SiGe (P-6m2), +3.6% (0001) biaxial strain, out-of-plane dimension fixed by MACE-MPA-0 (machine-learned potential) => total energy per atom referenced to zero strain 31.27 meV/atom, mean in-plane stress σ$_∥$ (positive = tensile) 5.746 GPa
zinc-blende ZnSe (F-43m), +1% biaxial strain in the (111) plane by LAK => total energy per atom referenced to zero strain 2.375 meV/atom, mean in-plane stress σ$_∥$ (positive = tensile) 1.622 GPa